DFT results

WC gives the (112̄0) face of InY₂P (R3̄m) (t_film = 7.7 Å) a work function Φ of 3.11 eV.